First-principles data

- Ta10C9 in C2/m, (11-4) surface: DFT (r2SCAN) surface formation energy 2.8 J/m2
- Li2MgSnSe4 in P21, (001) surface: r2SCAN+rVV10 surface formation energy 0.4 J/m2
- Ca₄O₇Te(100) surface in P2₁, No. 4: DFT (r2SCAN) (remark: perhaps lowered by a distortion) surface formation energy 1.2 J/m2
- In₁₈N₂₀W(310) surface in P2₁/m, No. 11: DFT (r2SCAN) surface formation energy 1.4 J/m2
- GeSi₃Ti₂(104) surface in Amm2, No. 38: DFT (r2SCAN) surface formation energy 1.5 J/m2
- FePt₂V(001) surface in P4/mmm, No. 123: DFT (r2SCAN) surface formation energy 2.2 J/m2
- Be₂Ni₅Ta(114) surface in P4/nmm, No. 129, non-spin-polarized: DFT (r2SCAN) surface formation energy 2.5 J/m2
- (CS2)(S12) in R-3m, (13-41) surface: r2SCAN+rVV10 surface formation energy 0.2 J/m2
- C₅Ta₅W₂(001) surface in P4/nmm, No. 129: DFT (r2SCAN) surface formation energy 1.6 J/m2
- Ca2NiCuAs2 in P-6m2, (0001) surface, no spin: r2SCAN+rVV10 surface formation energy 1.4 J/m2
- CuInSTe(201̄) surface in Cc, No. 9: r2SCAN+rVV10 surface formation energy 0.5 J/m2
- CuCrO4 in Cmcm, (021) surface: r2SCAN+U surface formation energy 0.5 J/m2
- hematite (iron(III) oxide), (112̄0)-oriented surface: r2SCAN+U surface formation energy 1.5 J/m2; vs observed: Fe2O3 (R-3c): mean surface energy 1.35 J/m² (300 K)
- MAB phase Mo2AlB2 in Cmmm, (041) surface: DFT-LDA surface formation energy 2.8 J/m2
- Cs₂H₆KY(210) surface in Fm3̄m, No. 225: DFT (r2SCAN) surface formation energy 0.3 J/m2
- PdRe₄Ta₂Ti₃(100) surface in P4/mmm, No. 123: DFT (r2SCAN) surface formation energy 3.1 J/m2
- Ca7MgZn8O16 in P1, (101) surface: DFT (r2SCAN) surface formation energy 1.0 J/m2
- GaIn₅Rh₃Te(131) surface in Fmm2, No. 42: DFT (r2SCAN) surface formation energy 0.9 J/m2
- In₃S₂Sb(101) surface in Pmn2₁, No. 31: r2SCAN+rVV10 surface formation energy 0.4 J/m2
- As₅H₄La₆N₂(001) surface in C2/m, No. 12: r2SCAN+D4 surface formation energy 0.1 J/m2
- AsGe₃Ti₂(113) surface in Amm2, No. 38: DFT (r2SCAN) surface formation energy 0.6 J/m2
- Ir₄N₆Pd₁₅Ti₁₃(110) surface in Pm3̄m, No. 221: DFT (PBEsol) surface formation energy 2.5 J/m2
- Ru₂ScY(210) surface in Fm3̄m, No. 225: DFT (r2SCAN) surface formation energy 1.9 J/m2
- MgPt₃(221) surface in Pm3̄m, No. 221: r2SCAN+rVV10 surface formation energy 2.1 J/m2